DFT results

[scalar-relativistic r²SCAN] free pair of neutral hydrogen and nickel atoms, lowest state identified, negative values mean the nickel end is negative: dipole moment at R = 1.2 Å = 1.84 D
[PBE0-D3(BJ)] gaseous Al(CH3CH(CH2)CH3)2Br: dipole moment μ = 1.99 D, ε_HOMO = -7.23 eV, calculated E_LUMO − E_HOMO = 6.50 eV, ZPVE = 639.1 kJ/mol, standard molar entropy at 298 K = 511 J/(mol K)
[PBE0-D3(BJ)] gaseous GaMe2(SiH3): dipole moment = 1.16 D, ε_HOMO = -7.07 eV, calculated ΔE_HOMO-LUMO = 5.65 eV, E_ZPE = 249.6 kJ/mol, standard molar entropy at 298 K = 396 J/(mol K), harmonic wavenumber of the strongest infrared band = 2192 cm-1
[ωB97X-D3(BJ)] gaseous SiH2ClOC(CH3)(CHC(CH3)(O)): dipole moment μ = 7.00 D
[ωB97M-V without VV10//ωB97X-D3(BJ)] gaseous TiCpH3, name: (cyclopentadienyl)trihydridotitanium: μ = 2.21 D
[PBE0-D3(BJ)] gaseous CuCl: dipole moment = 4.89 D, ε_HOMO = -7.52 eV, calculated ΔE_HOMO-LUMO = 4.52 eV, E_ZPE = 2.5 kJ/mol, standard molar entropy at 298 K = 237 J/(mol K), harmonic wavenumber of the strongest infrared band = 414 cm-1
[ωB97M-V without VV10//ωB97X-D3(BJ)] gaseous Hf(CH2tBu)Cl3, name: trichloro(neopentyl)hafnium: μ = 1.93 D
[PBE0-D3(BJ)] gaseous InF3(NHMe2): dipole moment = 6.42 D, ε_HOMO = -9.40 eV, calculated ΔE_HOMO-LUMO = 7.74 eV, E_ZPE = 265.3 kJ/mol, standard molar entropy at 298 K = 429 J/(mol K), harmonic wavenumber of the strongest infrared band = 591 cm-1
[PBE0-D3(BJ)] gaseous Al(MeCp)Cl2: dipole moment μ = 4.25 D, ε_HOMO = -7.27 eV, calculated E_LUMO − E_HOMO = 6.41 eV, ZPVE = 303.1 kJ/mol, standard molar entropy at 298 K = 415 J/(mol K)
[scalar-relativistic r²SCAN] free pair of neutral germanium and strontium atoms, lowest state identified, negative values mean the strontium end is negative: dipole moment at R = 0.3 Å = 2.50 D, dipole moment at R = 0.35 Å = 2.03 D, dipole moment at R = 0.4 Å = -1.69 D, dipole moment at R = 0.45 Å = 2.61 D, dipole moment at R = 0.5 Å = 2.20 D, dipole moment at R = 0.6 Å = 3.26 D
[PBE0-D3(BJ)] gaseous SeMe(NHMe): dipole moment = 2.09 D, ε_HOMO = -6.21 eV, calculated ΔE_HOMO-LUMO = 5.94 eV, E_ZPE = 240.8 kJ/mol, standard molar entropy at 298 K = 337 J/(mol K), harmonic wavenumber of the strongest infrared band = 559 cm-1
[rev-vdW-DF2] gaseous InC9H19O2, the monomer of In2(C5H9O2)2(Et)4 (C5H9O2 has SMILES [O-]CC1CCCO1), from the crystal with space group P21/c, 4 formula units per primitive cell, hypothetical packing copied from the Al analogue: dipole moment μ = 3.95 D
[PBE0-D3(BJ)] gaseous NiCl2(thf), thf: tetrahydrofuran: dipole moment = 6.31 D, ε_HOMO = -7.76 eV, calculated ΔE_HOMO-LUMO = 4.43 eV, E_ZPE = 318.8 kJ/mol, standard molar entropy at 298 K = 444 J/(mol K), harmonic wavenumber of the strongest infrared band = 456 cm-1
[scalar-relativistic r²SCAN] free pair of neutral tin and iodine atoms, lowest state identified, negative values mean the iodine end is negative: dipole moment at R = 2.4 Å = -0.28 D
[ωB97X-D3(BJ)] gaseous HMe-amd, HMe-amd: N,N'-dimethylacetamidine, Me-amd: N,N'-dimethylacetamidinate: dipole moment μ = 2.53 D
[scalar-relativistic r²SCAN] free pair of neutral silicon and thallium atoms, lowest state identified, negative values mean the thallium end is negative: dipole moment at R = 0.6 Å = -0.77 D, dipole moment at R = 0.7 Å = 0.04 D, dipole moment at R = 0.8 Å = 1.86 D, dipole moment at R = 0.9 Å = 1.17 D, dipole moment at R = 1 Å = -0.11 D, dipole moment at R = 1.1 Å = 0.22 D